DFT results

a-InGaZnO4, O atom (neighbours Ga at 1.88 Å (which has 4 O), Zn at 1.99 Å (4 O), Zn at 2.11 Å (4 O), In at 2.26 Å (5 O); 1.75 Å from the defect) at an O vacancy (charge +2; the missing O was bonded to 1 In and 2 Zn; nearest metals In at 2.2 Å, Zn at 2.4 Å, Zn at 2.5 Å, Ga at 2.7 Å and Ga at 2.8 Å), broadened by 1 eV, energy scale aligned to the experimental peak of ZnO / LAK with a full core hole on r²SCAN geometries (remark: not checked against measurements; a learned potential made the glass) / peak cross-section of the O K-edge absorption (1st of 2 peaks): 1.29 Mb / peak cross-section of the O K-edge absorption (2nd of 2 peaks): 0.45 Mb